DFT results

DFT-HSE06 gives Ti(Ta) in ferroelectric lithium metatantalate (space group R3c) a (1-/2-) defect level above the top of the valence band of 4.70 eV and a (1-/2-) defect level below the bottom of the conduction band of 0.71 eV. DFT-HSE06 gives In on Ag's site in Ag2InGaSe4 (space group I-4) (site 2a at 0 0 0) (remark: further charges may be stable) a (2+/1+) defect level above the top of the valence band of 1.14 eV, a (2+/1+) defect level below the bottom of the conduction band of 0.05 eV, a (1+/0) defect level above the top of the valence band of 1.17 eV and a (1+/0) defect level below the bottom of the conduction band of 0.01 eV. DFT-HSE06 predicts that H(i) in calcium aluminum hafnium oxide (Ca2Al2Hf2O9) (space group Pbcn) (remark: further charges may be stable) has a (1+/1-) defect level above the top of the valence band of 4.47 eV and a (1+/1-) defect level below the bottom of the conduction band of 2.37 eV. r2SCAN with HSE06 band edges predicts that H(i) in skutterudite Co2Ge3S3 (space group R-3) has a (1+/1-) defect level above the top of the valence band of 0.24 eV and a (1+/1-) defect level below the bottom of the conduction band of 0.95 eV. r2SCAN+rVV10 with HSE06 band edges gives Re(W) in rhombohedral tungsten(IV) sulfide a (1+/0) defect level above the top of the valence band of 1.09 eV, a (1+/0) defect level below the bottom of the conduction band of 0.52 eV, a (0/1-) defect level above the top of the valence band of 1.39 eV and a (0/1-) defect level below the bottom of the conduction band of 0.22 eV. DFT-HSE06 predicts that interstitial As in orpiment (As2S3) (space group P21/c) (remark: further charges may be stable; From another starting structure this defect rearranged the whole cell, so a lower form exists, its energies are upper limits, and its levels may be wrong) has a (3+/2+) defect level above the top of the valence band of 0.57 eV, a (3+/2+) defect level below the bottom of the conduction band of 2.15 eV, a (2+/1+) defect level above the top of the valence band of 0.62 eV, a (2+/1+) defect level below the bottom of the conduction band of 2.10 eV, a (1+/0) defect level above the top of the valence band of 2.53 eV and a (1+/0) defect level below the bottom of the conduction band of 0.19 eV. r2SCAN with HSE06 band edges gives Ni on Sn's site in Mg2SnGeN4 (space group Pmn21) a (2+/1+) defect level above the top of the valence band of 0.32 eV, a (2+/1+) defect level below the bottom of the conduction band of 2.41 eV, a (1+/0) defect level above the top of the valence band of 0.64 eV, a (1+/0) defect level below the bottom of the conduction band of 2.09 eV, a (0/1-) defect level above the top of the valence band of 1.45 eV and a (0/1-) defect level below the bottom of the conduction band of 1.28 eV. r2SCAN with HSE06 band edges gives O(i) in monoclinic aluminum orthoniobate (remark: further charges may be stable) a (2+/1+) defect level above the top of the valence band of 0.70 eV, a (2+/1+) defect level below the bottom of the conduction band of 4.42 eV, a (1+/0) defect level above the top of the valence band of 1.90 eV, a (1+/0) defect level below the bottom of the conduction band of 3.22 eV, a (0/2-) defect level above the top of the valence band of 2.89 eV and a (0/2-) defect level below the bottom of the conduction band of 2.22 eV.